First-principles data

NiWO4 in P2/c, +2% biaxial strain in the (010) plane by DFT-r2SCAN → calculated Eg 1.6 eV; vs measured: unstrained NiWO4 (wolframite, P2/c): band gap = 2.97 eV
Cd2InSbO6 in R3, uniaxially strained by +2.25% along [0001] by r2SCAN+D3(BJ) → calculated Eg 1.3 eV
Hf2Sn3Te10 in P-3m1, under biaxial strain of +2% in the (0001) plane, other dimensions fixed by r2SCAN+D3(BJ) → calculated Eg 0.0 eV
manganese selenate in Cmcm, -2.25% isotropic strain within the (001) plane by DFT-HSE06 → calculated Eg 2.8 eV
Sc2TiZnN in P4/mmm, uniaxially strained by -3% along [001] by DFT (LDA) → calculated Eg 0.0 eV
C18H12P4 in P-1, at 3 GPa by HSE06+D3 → calculated Eg 0.7 eV
MgCu2F12 in P-4m2 by DFT (LDA) → calculated Eg 0.0 eV
lead molybdate in I4_1/a, at a pressure of 16 GPa by GLLB-SC → calculated Eg 2.9 eV
CsGeTaS5 in P-1, at a pressure of 1 GPa by DFT-HSE06 → calculated Eg 1.7 eV; vs measured: CsGeTaS5 (triclinic) at ambient pressure: band gap = 1.99 eV
C6H4Br2O2S in Pc, +2% isotropic strain within the (001) plane by HSE06+D3(BJ) → calculated Eg 4.1 eV
Pd3WSSe4 in P3m1 by MVS → calculated Eg 0.0 eV
C6H16CoN10O8 in P-1, +2.4% isotropic strain within the (001) plane by PBEsol+DMFT → calculated Eg 3.1 eV
CuIn5 in P4/mmm, -4.5% isotropic strain within the (100) plane by AM05 → calculated Eg 0.0 eV
YCuGeS3 in P2_1/m, cell parameters taken from YCuSnS3 by DFT (LDA) → calculated Eg 0.9 eV
HfVMo2N2 in Amm2 by DFT-HSE06 → calculated Eg 0.0 eV
La2MnZnAs2S2 in P-4m2, under biaxial strain of +1% in the (100) plane, other dimensions fixed by DFT-HSE06 → calculated Eg 0.9 eV
VMnGa in I4mm by DFT-HSE06 → calculated Eg 0.0 eV
KCNSe in Pbcm by DFT-PBEsol → calculated Eg 3.5 eV
As4Te3 in R-3m, +1.6% isotropic strain within the (0001) plane by DFT (LDA) → calculated Eg 0.0 eV
copper selenite in P2_1/m, cell parameters taken from AgSeO3 by DFT-r2SCAN → calculated Eg 0.0 eV; vs measured: unstrained CuSeO3 (phase not stated): band gap = 3.9 eV
Na2ZnSiSe4 in I-4, at a pressure of 2 GPa by AM05 → calculated Eg 2.3 eV
Ga7As4Sb3 in R3 by DFT-HSE06 → calculated Eg 1.0 eV
CdIn2SiO6 in R3, uniaxially strained by +4.5% along [0001] by rMS-RPBEl → calculated Eg 1.4 eV
MnPd3Zn4 in P4/mmm, -1% isotropic strain within the (001) plane by DFT-PBEsol → calculated Eg 0.0 eV
Ga in R-3m, -2.25% biaxial strain in the (0001) plane, other dimensions held by DFT (LDA) → calculated Eg 0.0 eV; vs measured: unstrained Ga (phase not stated): band gap = 0 eV (a metal, no gap)
Y2Ga2Ge2N in I4/mmm, cell parameters taken from Y2Sc2Ge2N by MS0 → calculated Eg 0.0 eV
FeIn3 in P4_2/mnm, cell parameters taken from RuIn3 by r2SCAN+rVV10 → calculated Eg 0.0 eV
Al2SbP in I-42d by DD-PBE0 → calculated Eg 1.2 eV
carbon dioxide in Cmce by GAM → calculated Eg 6.7 eV
CaCoGe in P4/nmm by DFT-HSE06 → calculated Eg 0.0 eV
ScGa3C3 in P6_3/mmc by GW (G0W0 from HSE06) → calculated Eg 1.2 eV
PtCu5Al4 in P3m1, under biaxial strain of -3.6% in the (0001) plane, other dimensions fixed by DFT-PBEsol → calculated Eg 0.0 eV